First-principles data

We ran r²SCAN+rVV10 on NaCa(BF4)3 [P312] and found that its lowest Γ-point optical vibrational wavenumber is 20 1/cm and its highest optical phonon frequency for q → 0 including the nonanalytic term is 1210 1/cm. When HgPO₂F₂ [No. 2] is calculated with r²SCAN+rVV10, the lowest Γ-point optical vibrational wavenumber is 39 1/cm and the highest optical phonon frequency for q → 0 including the nonanalytic term is 1296 1/cm.